First-principles data

Calculations on Mn3FeRu2Ni3Ga3 (Imm2, orthorhombic) with GGA-PBEsol yield a mixing enthalpy with respect to F-43m MnRuNiGa and F-43m MnFeNiGa of -4.058 meV per atom, a Poisson's ratio from the Hill-averaged bulk and shear moduli of 0.314, a longitudinal sound velocity v_l (polycrystalline) of 5.971 km/s, a transverse elastic wave velocity in the polycrystal of 3.110 km/s and a Debye temperature (elastic) of 451.3 K.